Calculated properties

amorphous SiO₂ film surface with an areal OH density of 4.1/nm², reaction O-H* + Ru(tmm)(CO)3 → O-Ru(CO)3(tmm·H)* (Ru(tmm)(CO)3 = tricarbonyl(trimethylenemethane)ruthenium) at a full inhibitor layer of methanesulfonic acid (bound by MeSO3H + OH* → CH3SO3* + H2O; 3.4 per nm²), less one molecule per cell,, surface cell area 1.45 nm² by r2SCAN+rVV10 (remark: not checked against measurements; from a constrained structure, not a true saddle; one patch of a glass that a learned potential made; the slab has a lower form) -> TS energy relative to separated reactants 0.60 eV, energy barrier with respect to the adsorbed state 1.44 eV, ΔE_TS, inhibited minus uninhibited surface, each at its best site 0.44 eV
Si dangling bond back-bonded to three C atoms near the SiO₂/4H-SiC(112̄0) interface, 0.8 Å into the 4H-SiC from interface 1, total charge 0, reaction: Si• + H2 → Si-H + H by HISS + transition-state theory with a kT/h prefactor (remark: one path at one site in one model; the same calculation in HSE06 missed its lab check) -> log10(k_forward [s⁻¹]), ZPE included, at 125 °C 5.8, log10(k_forward [s⁻¹]), ZPE included, at 400 °C 8.9
H-covered 4H-SiC(0001), reaction H(g) + H* → H2(g) (abstraction by a radical) at a surface Si atom, 0.98 nm² supercell by rev-vdW-DF2//r2SCAN+rVV10 (remark: r2SCAN+rVV10 missed its lab check on barriers; no saddle was found) -> overall energy barrier including desorption (largest rise from any state to a later one) 0.04 eV
aqueous cleavage of the Ge-Ge bond of Ge(GeH3)(OH)2-GeH3 (a cluster model of germanium) by F⁻ with NH4⁺, reactants plus 3 explicit H2O, preformed etchant complex conc. 1 M, associative mechanism by r2SCAN-D4/SMD//B3LYP-D4 (remark: this method missed its lab check; the change with temperature is unreliable; ωB97M-V's barriers for Ge and SiGe are far above those from measured etch rates) -> log10 k (Eyring, per bond, k in s⁻¹, 80 °C, 1 M preassociated etchant) -4.2
clean Rh(111), O atom (bonded to H and C, and to Rh of the surface) of intact adsorbed CF3COOH, coverage 1.01 × 10¹⁴ cm⁻² by RPBE ΔSCF on r2SCAN+rVV10 geometries (remark: its lab check passed, but had no case like this) -> O 1s XPS peak position on a Fermi-referenced binding-energy scale calibrated with one measured line 532.34 eV
gaseous Hf(MeCp)Me(OMe), name: methoxo(methyl)(methylcyclopentadienyl)hafnium by PBE0-D3(BJ)//ωB97X-D3(BJ) (remark: not checked against measurements; more diffuse functions might bind the anion more) -> adiabatic EA 0.13 eV, E(neutral) − E(anion) at the anion's equilibrium geometry 0.15 eV
a-In-Zn-O (cation ratio In:Zn = 1:1), Zn atom (neighbours O at 1.87, 1.90 and 2.03 Å; nearest metal In at 2.80 Å; 1.8 Å from the defect) at an O vacancy (charge +1; the missing O was bonded to 1 In and 2 Zn; nearest metals Zn at 1.8 Å, In at 2.0 Å, Zn at 2.3 Å, Zn at 3.4 Å and Zn at 3.5 Å) by LAK on r2SCAN geometries (remark: not checked against measurements; a learned potential made the glass; the isotropic part lacks core polarization; this form is never the stable one in HSE06) -> isotropic part of the ⁶⁷Zn hyperfine interaction 107 MHz, principal value of A(⁶⁷Zn) with the smallest magnitude 95.0 MHz, intermediate-magnitude ⁶⁷Zn A-tensor principal component 99.0 MHz, ⁶⁷Zn hyperfine principal value (largest in magnitude) 128 MHz
OH- and H-passivated Si(100)-2×1 (one of each per dimer, OH lining one side of the row and H the other), F atom (bonded to Si of the surface; accepting an H bond from O) of reacted NF3 (split into N (on Si) and 3 × F (on Si)), coverage 0.85 × 10¹⁴ cm⁻² by PBEsol ΔSCF on r2SCAN+rVV10 geometries (remark: not checked against measurements; other products may be lower) -> F 1s core-level shift (CLS) from the line of F bound to N in gas-phase NF₃ -5.35 eV
cubic indium(III) oxide, Ni_In defect, at the In site with 6 O neighbors (average distance 2.18 Å), spin moment 1 μB in the 0 charge state and 2 μB in the -1 charge state by r²SCAN (remark: the host also self-traps holes; such barriers missed their lab check, and real ones can be far lower) -> E_b (Marcus), hole capture, q = -1 0.05 eV
the reactant complex of the gas-phase ligand exchange Rh(acac)3 + AlH3 → RhH(acac)2 + AlH2(acac), singlet; acac: acetylacetonate by r2SCAN-D4//ωB97X-D3(BJ) (remark: not checked against measurements) -> enthalpy minus the summed enthalpies of the isolated reactants, all at 298 K -92.5 kJ/mol
amorphous SiO2 with one OH group to six Si (modelled as Si36O75H6), reaction Si-OH + H2 → Si-H + H2O of one molecule with one Si-OH bond, at one 1.62 Å bond picked as typical, with the attacked Si bonded to 4 O, and the leaving O to 1 H and 1 Si at an angle of 116° to the bond by PBE0-D3(BJ) on r2SCAN+rVV10 geometries (remark: barely checked against measurements; the glass is a bond-switching model; probably about 0.2 eV too low, to judge by coupled cluster on molecules) -> transition-state energy relative to the gas-phase molecule and pristine glass 2.24 eV, energy barrier relative to the most stable pre-reaction complex at the bond 2.13 eV
baddeleyite-type hafnia, Ti_Hf defect, most stable configuration of each charge state by DD-r2SCAN (remark: not checked against measurements) -> relaxation volume in charge state -1 with the Fermi level at the valence band maximum -0.4 Å3, relaxation volume for q = -1, E_F at the CBM -1.7 Å3
Mo (Im-3m), free-standing 1.78 nm thick (110) film, 8 atomic layers, 300 K, current along [001] by RPBE on rescaled r2SCAN geometries (remark: not checked against measurements) -> ballistic conductance per unit width at E − E_F = -0.2 eV 30.6 G₀/nm, ballistic conductance per unit width at E − E_F = -0.1 eV 30.7 G₀/nm, ballistic conductance per unit width at E − E_F = +0.1 eV 31.6 G₀/nm, ballistic conductance per unit width at E − E_F = +0.2 eV 33.1 G₀/nm
SiH2F2 adsorbed on Co/Si-terminated CoSi(100) by detailed balance with unit sticking on r2SCAN+rVV10//rev-vdW-DF2 (remark: the same calculation in rev-vdW-DF2 missed its lab check on binding energies; some starts fell apart, so it may be short-lived; the slab's lower magnetic state isn't used) -> log10 of the desorption rate constant in s⁻¹ at 200 °C 1.3, log10 of the desorption rate constant in s⁻¹ at 300 °C 3.9, log10 of the desorption rate constant in s⁻¹ at 400 °C 5.6
gaseous BH2(OiPr), name: isopropoxyborane by r2SCAN-D4//ωB97X-D3(BJ) (remark: not checked against measurements) -> vertical ionization potential 10.50 eV, adiabatic ionization potential 9.54 eV
amorphous Ta₂O₅ film surface with an areal OH density of 4.7/nm², reaction O-[C4H12NSi]* + MoO2Cl2 → O-MoOCl2(O[C4H12NSi])* at a full inhibitor layer of bis(dimethylamino)dimethylsilane (bound by SiMe2(NMe2)2 + H* → SiC4H12N* + C2H7N; 3.1 per nm²), supercell area 1.27 nm², p_gas = 10 Pa by transition-state theory on optB88-vdW//r2SCAN+rVV10 (remark: not checked against measurements; one patch of a glass that a learned potential made; the slab has a lower form; with estimated vibrations) -> log10 of the rate constant from the adsorbed state in s⁻¹ at 400 °C -3.9
bare CoSi2(111), ending in a Si-Co-Si trilayer, C atom (in C2CoNO3; bonded to O and Co; one of 2 alike) of reacted Co(CO)3(NO) (split into C2CoNO3 (on Co and Si) and CO (on Co)), coverage 0.91 per nm² by RPBE ΔSCF on r2SCAN+rVV10 geometries (remark: not checked against measurements; other products may be lower) -> ΔBE(C 1s) vs. C bonded to O and Co in Co(CO)₃(NO)(g), bare-surface work function added -2.27 eV
polar orthorhombic (Pca21) Hf0.5Zr0.5O2 with Y on 3.12% of the cation sites, Gd on 3.12% of the cation sites and compensating vacancies on 1.56% of the O sites, stress-free, one quasi-random Hf15Zr15YGdO63 cell, uniform polarization reversal with oxygen crossing the cation planes, through Pbcm by GGA-PBEsol (remark: the same calculation in r2SCAN+rVV10 missed its lab check; real films switch at far lower fields) -> forward-switching intrinsic E_c, from the steepest gradient of the energy–polarization path 17.4 MV/cm, intrinsic E_c from the steepest slope of the path (backward) 16.6 MV/cm
Ga₂O₃ with an amorphous structure, Ga atom (neighbours O at 1.88, 1.91, 1.97 and 1.98 Å; H at 1.61 Å; nearest metal Ga at 2.83 Å; 1.61 Å from the defect) at an O vacancy holding one H (charge 0; as H on metal; the missing O was bonded to 3 Ga; nearest metals Ga at 1.7 Å, Ga at 1.8 Å, Ga at 2.1 Å, Ga at 3.4 Å and Ga at 3.4 Å) by r²SCAN (remark: not checked against measurements; a learned potential made the glass; this method's Ga and In couplings were 30 to 70% too small in two measured radicals; the isotropic part lacks core polarization; this form is never the stable one in HSE06) -> a_iso for ⁶⁹Ga 498 MHz, smallest-magnitude principal value of the ⁶⁹Ga hyperfine tensor 477 MHz, principal ⁶⁹Ga HFCC (middle in magnitude) 479 MHz, largest-magnitude principal component of the gallium-69 hyperfine interaction 539 MHz
In₂O₃ (Ia-3) doped on In sites at an atomic ratio Hf/(Hf + In) = 6.25% (1.9×10²¹ cm⁻³), dopants: neutral and periodic, site neighbors: 6 O, lattice: undoped r2SCAN, site symmetry: 2, SOC: off by HSE06 on r2SCAN geometries (remark: not checked against measurements; another form is close in energy, and other methods may prefer it) -> Fermi level position above the CBM 1.670 eV
clean Cu(100), C atom (bonded to H and 2 C, and to Cu of the surface; one of 3 alike) of intact adsorbed pyridine, coverage 0.99 × 10¹⁴ cm⁻² by RPBE ΔSCF on r2SCAN+rVV10 geometries (remark: not checked against measurements) -> core-level C 1s binding-energy shift (relative to C bonded to H and 2 C in gaseous pyridine, 1.39 and 1.39 Å from its heavy neighbours, after adding the adsorbate-free surface's work function) -2.24 eV
diamond-cubic germanium, Sb_Ge defect, at the measured lattice, charge +1, atom: Ge with 3 Ge at 2.44 to 2.45 Å and 1 Sb at 2.62 Å, 2.6 Å from the defect by PBEsol ΔSCF on r2SCAN geometries (remark: such values missed their lab check; one k-point can split like atoms by about 0.3 eV) -> binding-energy shift of the Ge 2p photoemission peak from its position in the defect-free material 0.39 eV
TiO₂(101) (anatase, clean surface), ordered monolayer of the amine C6H7N (R-NH2 → RNH2*, R = phenyl) by BEEF-vdW on rev-vdW-DF2 geometries (remark: this kind of calculation missed its lab check) -> grafting density σ with minimum energy per molecule (σ = 2.58, 3.45 or 5.17) 2.58 molecules/nm²
wurtzite ZnO with In on 12.5% of the cation sites and compensating vacancies on 6.25% of the cation sites, stress-free, one quasi-random Zn39In6O48 cell by GGA-PBEsol (remark: not checked against measurements) -> lattice constant a 3.289 angstrom, c-axis lattice constant 5.157 angstrom